Simulation summary

a mean-field microkinetic model on RPBE//rev-vdW-DF2 (worse than guessing on published processes) run on thermal ALD of Ir on Ir(111) from IrCp(CO)2, then H2, doses: 10 Pa for 2 s then 100 Pa for 10 s, with 5 s purges (remark: this model missed its lab check; the precursor already loosens a ligand as it lands; the model has no sink for the precursor's carbon, so any that stays limits growth; no growth of Ir, with solid C favoured; that may be false, as this functional puts deposition too far uphill; not yet steady) finished: net growth per cycle (GPC) of Ir at 300 °C = 0.00 atoms/nm²